First-principles data

[r²SCAN] ruthenium aluminide(310) slab (Pm-3m), 16.0 Å slab model cleaved across an interlayer gap of 0.94 Å, relaxed with (1×1) periodicity, each face ending in Ru and Al, Al atom 0.05 Å deeper than the atom nearest the vacuum (remark: r2SCAN probably overstates the clean faces' magnetism): outward displacement from the bulk site = -0.19 Å, lateral displacement from the bulk site = 0.23 Å, Bader charge = 1.50 e, shortest Al-Ru distance = 2.464 Å, atomic magnetic moment = 0.01 μB
[r2SCAN on r2SCAN+rVV10 geometries] Mo(110) slab with a p(2×1) array of O adatoms in threefold-coordinated hollows (½ monolayer), surface Mo atom (bonded to H, O and 10 Mo, and to Si of the adsorbate; 1.0 Å below the adsorbate-free surface's top heavy atom; one of 2 alike) beside intact adsorbed Si2H6, surface coverage 0.89 nm⁻² (remark: partly dissociated, with a bond stretched by over 18%): Bader charge of Mo (ground state) = 0.46 e, Bader charge of Mo (with the core hole, counting its charge) = -0.02 e
[harmonic transition-state theory on rev-vdW-DF2] the reaction SiBr3CH3* → SiBr2CH3* + Br* on Si-terminated C49-TiSi2(021) (axes a < c < b) (remark: this method missed its lab check on barriers): log10 of the forward rate constant in s⁻¹ (200 °C) = 7.9, log10 of the forward rate constant in s⁻¹ (300 °C) = 8.7, log10 of the forward rate constant in s⁻¹ (400 °C) = 9.3, log10 of the backward rate constant in s⁻¹ (300 °C, per site at unit coverages) = -2.3, log10 of the reaction probability per collision from the gas (300 °C) = -4.7
[r2SCAN+rVV10] Pca2_1 ZrO2 (011) slab in vacuum (12 cation layers), c-axis polarization, per 38 Å² cell: 1 extra OH⁻ on the positive side, 1 extra H⁺ on the negative side (remark: not checked against measurements): spacing between cation layers 1 and 2 (counted from the polarization's positive face) = 1.391 Å, spacing between cation layers 2 and 3 (counted from the polarization's positive face) = 1.989 Å, spacing between cation layers 3 and 4 (counted from the polarization's positive face) = 1.740 Å, spacing between cation layers 4 and 5 (counted from the polarization's positive face) = 1.827 Å, spacing between cation layers 5 and 6 (counted from the polarization's positive face) = 1.777 Å, spacing between cation layers 6 and 7 (counted from the polarization's positive face) = 1.802 Å